DFT results

O vacancy near the interface of the (001) face of monoclinic HfO2 on amorphous SiO2, distance from interface 1 into the amorphous SiO2: 6.2 Å; TASK (remark: one site in one model; shallow levels aren't counted; includes a wider rearrangement of the stack); stable charge with the Fermi level at the VBM of monoclinic HfO2 2 e